At the r2SCAN level, a Zn atom (bonded to 5 O; to 4 O without the defect; 2.57 Å from the defect) at interstitial H (charge +1; as a hydroxyl; nearest metals Ga at 2.3 Å, Zn at 2.5 Å, Zn at 2.6 Å, Ga at 2.6 Å and Zn at 2.8 Å) in amorphous InGaZnO4 cooled from the melt at 270 K/ps (remark: not checked against measurements; a learned potential made the glass; includes a lasting rearrangement of the glass; without the cell's charged background, about 0.2 eV higher per unit of positive charge; with the core hole its sign may differ) shows an initial-state Zn 1s binding-energy shift (relative to its element's mean in the defect-free film) of 0.21 eV and an initial-state Zn 1s binding-energy shift (relative to the same atom without the defect) of 0.37 eV.

According to r²SCAN on HSE06 geometries, the v_{C} defect in diamond (C) (charge -1, spin 3/2, about Td symmetry, nucleus: C with 4 C at 1.50 to 1.55 Å, 1.5 Å from the atom with the most spin, mean of 12 alike) has a net spin on the atom (in its Voronoi cell) of -0.003 electrons.

At the r²SCAN+rVV10 level, the reaction Si-O + H2 → Si-H + H-O of one molecule with one Si-O bond in amorphous silicon oxycarbide with 9% C and no H (modelled as Si42C10O64) (at one 1.61 Å bond picked as typical, with the attacked Si bonded to 4 O, and the leaving O to 2 Si at an angle of 121° to the bond) (remark: this method missed its lab check on reaction energies; the glass is a bond-switching model; the attacked bond doesn't fully break) shows a reaction energy (from the free gas and the empty glass, negative if favourable) of 1.64 eV.

According to B2GP-PLYP-D3(BJ)//ωB97X-D3(BJ), dissociative electron ionisation of an isolated Ir(SiH3)(CO) molecule into Ir(CO)⁺, neutral SiH3 and 2 outgoing electrons (remark: not checked against measurements; includes a large, rough spin-orbit shift) has a thermochemical threshold energy at 0 K of 11.78 eV.

At the r²SCAN with semicore states level, an In atom (bonded to 6 O at 2.12 to 2.43 Å) in amorphous phase of In-Ga-Zn-O with 4:2:3 cation stoichiometry (sample 6, generated by quenching, no defect introduced) (remark: such values missed their lab check, which had only other elements; a learned potential made the glass; the sign means little, as η is near 1) shows a quadrupole coupling C_Q of ¹¹⁵In of -160 MHz.

According to r2SCAN, an In atom (with a share of the trapped electrons; neighbours O at 2.12, 2.13, 2.15 and 2.35 Å; nearest metal Zn at 3.00 Å; 2.68 Å from the defect) at interstitial H (charge -1; as a hydroxyl; nearest metals In at 2.6 Å, In at 2.7 Å, In at 2.7 Å, In at 2.8 Å and In at 2.9 Å) in amorphous phase of In-Ga-Zn-O with 10:1:1 cation stoichiometry (remark: such values missed their lab check, which had only other elements; a learned potential made the glass; it may ionize in a larger cell; metals trap two of the electrons, and in HSE06 such forms are almost never as stable as charge +1) has a quadrupole coupling C_Q of ¹¹⁵In of 136 MHz and a field-gradient asymmetry η of 0.50.

At the HSE06//r²SCAN+rVV10 level, the reaction OH(surface) + 1/2 Cl2(g) → Cl(surface) + 1/2 O2(g) + 1/2 H2(g) on hydroxylated bixbyite Y2O3 (111) slab, 3.1 bridging OH per nm², 1.0 OH per nm² replaced by Cl (1.94 nm² surface cell) (remark: not checked against measurements) shows a mean reaction energy (from zero up to this coverage) of 0.55 eV.

At the ωB97X-D3(BJ) level, the gas-phase reaction MoH2Cp2 + SiH3OSiOSiH3 → MoH(SiH(OSiH3)2)Cp2 (second reactant: a molecular model of a twofold Si, which is a silylene; surface modeled: silica) shows a Hirshfeld charge on the Mo in the product of 0.32 e and a Hirshfeld charge on the Si at the reaction site in the product of 0.29 e.